Calculations on CsCl-type NiMn (+1% biaxial strain in the (001) plane) with PBEsol+DMFT yield a largest local d moment surviving at long times in the paramagnet of 3.530 Bohr magnetons and a largest instantaneous d-shell magnetic moment of 3.682 Bohr magnetons. With SevenNet-0 (machine-learned potential), we obtain for NaVS2 (R3m) (-1% uniaxial strain along [11-20]) (remark: not the ground state) a total energy per atom referenced to zero strain of 0.278 meV atom⁻¹ and a uniaxial normal stress (compression negative) of -0.485 GPa. Calculations on hexagonal GdTiO$_3$ (P6$_3$/mmc, no. 194) with PBEsol+SOC yield a DOS within ~0.2 eV of E$_F$ of 0.757 states/eV per atom, a maximum atom-resolved spin moment of 6.664 Bohr magnetons and a largest orbital moment magnitude on any atom of 0.115 Bohr magnetons. Calculations on hexagonal CrTi$_3$C$_2$N$_2$ (P$\bar{6}$m2, no. 187) with MACE-MPA-0 (machine-learned potential) yield an arithmetic mean of the Voigt and Reuss shear moduli of 110.4 GPa, an E$_{VRH}$ of 292.2 GPa, an elastic tensor component C$_{11}$ of 468.6 GPa, an elastic tensor component C$_{12}$ of 184.4 GPa, an elastic tensor component C$_{13}$ of 159.1 GPa and an elastic tensor component C$_{33}$ of 538.2 GPa. Calculations on CsCl-type CoSi (Pm-3m) with OFR2 yield a DOS within ~0.2 eV of E$_F$ of 0.785 states/eV per atom, an average Fermi velocity of 2.323 10⁵ m/s, a spin polarisation of the electronic states near the Fermi level of -67.12 % and a maximum atom-resolved spin moment of 0.697 Bohr magnetons. As measured, HgTe (F-43m) has a formation enthalpy of -33.89 kJ/mol. Calculations on hexagonal mercuric telluride (P6$_4$22, no. 181) with HSE yield a formation energy from the elements of -0.2 eV atom⁻¹. Calculations on MnPtO4 (C2/m) with BEEF-vdW yield a net magnetic moment μ of 0.5 Bohr magnetons per atom. Calculations on YCu2AlCd (I4mm) (at 5 GPa) with r²SCAN yield a DOS within ~0.2 eV of E$_F$ of 0.564 states/eV per atom. Calculations on tetragonal U$_2$NBiSe$_2$ (P$\bar{4}$m2, no. 115) with rVV10 yield a DOS within ~0.2 eV of E$_F$ of 1.347 states/eV per atom, a spin polarisation of the electronic states near the Fermi level of 78.99 % and a maximum atom-resolved spin moment of 2.346 Bohr magnetons. Calculations on orthorhombic AgCrF$_5$ (Immm, no. 71) (spins ferromagnetic) with OFR2 yield a spin polarisation of the electronic states near the Fermi level of 76.46 % and a maximum atom-resolved spin moment of 2.075 Bohr magnetons. With PET-OMat-S (machine-learned potential), we obtain for tetragonal Sc$_3$NiZn$_2$ (P4/mmm, no. 123) (remark: without LO-TO splitting) an ω$_{max}$(Γ) of 242 1/cm. Calculations on monoclinic ZrPtS$_4$ (C2/m, no. 12) with r²SCAN+D3(BJ) yield a hole conductivity effective mass (directional harmonic mean) of 0.857 mₑ and an energy per atom referenced to the P2/m atomic arrangement of -23.34 meV atom⁻¹. With GGA-PBEsol, we obtain for monoclinic Hf$_2$TiSiO$_8$ (P2/m, no. 10) (at 3 GPa) (remark: doubtful) a conduction-band effective mass of 1.21 mₑ. With r²SCAN, we obtain for tetragonal K$_3$MnCl$_5$ (I4/mcm, no. 140) (remark: doubtful) a conduction-band effective mass of 4.95 mₑ. With HSE, we obtain for orthorhombic Mn$_4$Pt$_2$CuAg (C222, no. 21) (+1% biaxial strain in the (001) plane) a calculated energy band gap of 0.0 eV. With r²SCAN, we obtain for tetragonal CoRh$_4$ (I4/m, no. 87) a density of 11.72 g/cc, an average nearest-neighbour interatomic distance of 2.631 angstrom, a unit-cell edge length a of 5.934 angstrom, a c of 3.787 angstrom and an average distance from the Co site to its 12 nearest neighbors of 2.655 angstrom. With vdW-DF2, we obtain for cubic Cs$_2$NaFeBr$_6$ (Fm$\bar{3}$m, no. 225) (remark: not the ground state) a calculated energy band gap of 0.5 eV. Calculations on Sc2VAsO8 (Amm2) (+2.25% biaxial strain in the (001) plane) with HSE yield an E$_{onset}$ (α = 10 μm⁻¹) of 5.476 eV, an optical reflectance for 589 nm light of 9.533 %, an index of refraction n for 589 nm light of 1.893, a 589 nm extinction coefficient of 0.000, an index of refraction n for 193 nm light of 2.014 and a 193 nm extinction coefficient of 0.580. With HSE, we obtain for B19 MoPt (-0.5% uniaxial strain along [100]) a V/N of 15 Å³ per atom. Calculations on CSe2 (P-3m1) with r²SCAN+rVV10 yield a DOS within ~0.2 eV of E$_F$ of 0.569 states/eV per atom, an average Fermi velocity of 6.227 10⁵ m/s and an energy relative to the Cmce phase of 767.3 meV atom⁻¹. Calculations on YCu2BiO2Se2 (Cmm2) (at 10 GPa) with GW (G0W0 from r²SCAN) yield a calculated energy band gap of 2.1 eV. With HSE06+D3(BJ), we obtain for monoclinic C$_{10}$H$_{16}$N$_2$O$_3$Se$_4$ (C2/c, no. 15) a V/N of 11 Å³ per atom. Calculations on tetragonal SrRh$_4$P$_3$ (P4/mmm, no. 123) with optB88-vdW (remark: doubtful: it includes the strain energy of another functional's geometry) yield a formation energy from the elements of -0.8 eV atom⁻¹. With r²SCAN+rVV10, we obtain for TiPtS2Se2 (P-3m1) (remark: doubtful: the gap is so narrow that the bands may be crossed or inverted) a calculated energy band gap of 0.0 eV. With GGA-PBEsol, we obtain for orthorhombic Ni$_5$Si (Cmmm, no. 65) (-0.8% biaxial strain in the (001) plane) a maximum first-shell bond length around silicon of 2.471 angstrom and a strain along the (001) plane normal of 1.036 %. With r²SCAN+D3(BJ), we obtain for monoclinic TiTeSe$_2$ (Pm, no. 6) (+2.4% uniaxial strain along [100]) a unit-cell edge length a of 5.626 angstrom, a b-axis lattice constant of 3.560 angstrom, a c of 9.510 angstrom, a density of 5.888 g/cc, an average nearest-neighbour interatomic distance of 2.572 angstrom and a shortest Ti nearest-neighbour distance of 2.589 angstrom. Calculations on tetragonal PbGeTe$_6$ (P4/mmm, no. 123) (+2.4% biaxial strain in the (110) plane) with r²SCAN yield a strain along the (110) plane normal of -2.744 %. With PET-OMat-S (machine-learned potential), we obtain for tetragonal Ag$_2$ZnSiTe$_4$ (I$\bar{4}$, no. 82) a V/N of 31 Å³ per atom. With PET-OMat-S (machine-learned potential), we obtain for Sr3Mg2Ag2Bi4 (P-3m1) (+2.4% biaxial strain in the (0001) plane) a V/N of 33 Å³ per atom. With GGA-PBEsol, we obtain for triclinic CrAl$_2$S$_4$ (P$\bar{1}$, no. 2) a DOS within ~0.4 eV of E$_F$ of 0.240 states/eV per atom and a maximum atom-resolved spin moment of 3.255 Bohr magnetons. Calculations on tetragonal LiMnSb (P4/nmm, no. 129) with PBEsol+DMFT (remark: not the ground state) yield a largest local d moment surviving at long times in the paramagnet of 3.795 Bohr magnetons and a largest instantaneous d-shell magnetic moment of 3.899 Bohr magnetons. Calculations on tetragonal Ca$_2$LuAu$_7$P$_3$ (I$\bar{4}$m2, no. 119) with GGA-PBEsol yield a DOS within ~0.4 eV of E$_F$ of 0.368 states/eV per atom.